Simulation summary

| formula | space group | system | theory | remark | result |
|---|---|---|---|---|---|
| MoCl(ads) on O-precovered Mo(110) with an O areal density of 10.7 × 10^14 cm⁻² | - | 1.12 nm² cell | rev-vdW-DF2 | the layer rearranges into a higher form than its reference, and a lower one may exist; the layer has a lower arrangement that the search missed | net charge of the adsorbed species by Bader analysis 0.17 e; work function change upon adsorption, ΔΦ -0.27 eV; harmonic ν_max of the adsorbate 342 cm⁻¹ |
| NbC | Fm-3m | H trapped at a vacancy of Nb, H next to 1 C, including the vacancy's formation, H taken from H2 gas, removed Nb referred to the pure element | PBEsol on rescaled r²SCAN geometries | not checked against measurements; the defect's cell may have distorted, which slightly raises its energy | solution energy without ZPE correction 5.01 eV; solution energy E_sol with r²SCAN ZPE 5.13 eV |
| β-Ga2O3 | #12 | oxygen self-interstitial, charge +1, spin 1/2, about C1 symmetry, nucleus: O with 3 Ga at 1.84 to 1.96 Å, 2.44 Å from the atom with the most spin | r²SCAN on HSE06 geometries | - | CQ(¹⁷O) 5.03 MHz; net spin within the atom's Voronoi cell 0.015 electrons |
| one Ta atom on a free-standing pristine TaS2 monolayer with the trigonal prismatic 1H structure | - | - | r²SCAN+rVV10 on rev-vdW-DF2 geometries | this method missed its lab check; noisy, as this method makes the sheet falsely magnetic | depth of the deepest binding site below the free-atom energy (positive if bound) 6.95 eV; saddle-point energy for permeation relative to the free atom -4.01 eV |
| amorphous In-Zn oxide (In:Zn = 5:1) | - | In atom (neighbours O at 2.14, 2.17, 2.30 and 2.33 Å; nearest metal Zn at 2.86 Å; 2.98 Å from the defect) with the most spin in its sphere at an O vacancy (charge +1; the missing O was bonded to 3 In; nearest metals In at 2.3 Å, In at 2.4 Å, In at 2.8 Å, In at 3.0 Å and In at 3.2 Å) | DFT-r2SCAN | not checked against measurements; a learned potential made the glass; it may ionize in a larger cell; this method's Ga and In couplings were 30 to 70% too small in two measured radicals; the isotropic part lacks core polarization; this form is never the stable one in HSE06 | ¹¹⁵In hyperfine tensor average (Axx + Ayy + Azz)/3 4020 MHz; ¹¹⁵In A-tensor principal value (smallest by absolute value) 3960 MHz; intermediate-magnitude principal value of the ¹¹⁵In hyperfine tensor 3962 MHz; ¹¹⁵In hyperfine coupling tensor principal component (largest in magnitude) 4137 MHz |
| amorphous In-Ga-Zn oxide (In:Ga:Zn = 1:3:2) | - | O atom (bonded to 1 In, 1 Ga and 1 Zn; 3.58 Å from the defect) at interstitial H (charge +1; as a hydroxyl; nearest metals Zn at 2.4 Å, Zn at 2.5 Å, In at 2.6 Å, Zn at 2.7 Å and Zn at 3.0 Å) | DFT-r2SCAN | not checked against measurements; a learned potential made the glass; without the cell's charged background, about 0.2 eV higher per unit of positive charge; with the core hole its sign may differ | O 1s binding energy shift without final-state effects, relative to the O average in the defect-free film -0.52 eV; initial-state contribution to the O 1s binding energy shift, referenced to the same atom with no defect present -0.03 eV |
| TaN | #187 | WC-type structure, in tension along [10-10], other stresses relaxed | DFT-r2SCAN | - | lowest phonon frequency at 17.5% tensile strain (small-supercell wavevectors, translational modes excluded, negative if imaginary) 1.64 THz |
| the gas-phase dissociative electron attachment e⁻ + Ru(CO)4(N2) → Ru(CO)3(N2)⁻ + CO | - | - | B2GP-PLYP-D3(BJ)//ωB97X-D3(BJ) | not checked against measurements | thermochemical onset at 0 K -0.45 eV |
| monoclinic ZrO2 | P21/c | C on O's site, charge +3, spin 1/2, on the O site with 3 Zr at a mean 2.09 Å, about C1 symmetry, nucleus: O with 1 C at 1.39 Å and 3 Zr at 2.21 to 2.65 Å, 1.39 Å from the atom with the most spin | DFT-HSE06 | - | p-orbital spin population in the atom's PAW sphere 0.058 electrons |
| the reaction Al(CH3CH(CH2)CH3)Br* → Al(CH3CH(CH2)CH3)* + Br* on Al/Sc-terminated Al3Sc(111) | - | - | RPBE//rev-vdW-DF2 | - | energy barrier for the surface reaction from the adsorbed initial state 0.10 eV |
| bare Ru(0001) | - | reaction TaCl5 → TaCl4* + Cl*, 1.01 nm² cell | RPBE//r²SCAN+rVV10 | not checked against measurements | ΔE, separated reactants → adsorbed products, annealed surface -1.91 eV |
| H at an interstitial site in amorphous In-Ga oxide (In:Ga = 1:5 at. ratio) | - | charge -1, with H bonded to Ga at 1.55 Å, and 2.62 Å from the nearest O | DFT-r2SCAN | a learned potential made the glass; this method's wavenumbers just missed their lab check | ω_max of H (harmonic) 1989 cm⁻¹; Bader charge of H -0.39 e |
| baddeleyite-type HfO2 | - | nitrogen at an interstitial site, net spin 0 μB at charge +3 and 1 μB at charge +2 | DFT-HSE06 | - | offset ΔQ of the potential energy curve minima for charge states +3 and +2 2.69 amu^½ Å; largest atom displacement on changing charge state, +3/+2 0.15 Å |
| stack of monoclinic ZrO2(010) between TiN(001) electrodes | - | interface 1 | DFT-HSE06 | one small model of the interface; this method failed its lab check on electron barriers | barrier for holes between the metal Fermi level and the oxide valence band edge 4.64 eV |
| the gas-phase reaction HfCp(NH2)3 → HfCp(NH2)2 + NH2 | - | - | PBE0-D3(BJ) | not checked against measurements | reaction enthalpy for bond cleavage at 298 K 410.2 kJ/mol; ΔS(298 K, 1 bar) for the reaction 173 J/(mol K) |
| Y-doped tetragonal (P42/nmc) HfO2 with Y on 6.25% of cation sites and compensating vacancies on 1.56% of O sites | - | clamped to the polar phase's (111) plane at 0% biaxial strain, in its own lowest orientation, one quasi-random Hf30Y2O63 cell | r²SCAN+rVV10 | not checked against measurements; the tetragonal cell is distorted, and is tetragonal only on average | average high-frequency dielectric constant ε∞ 4.68 |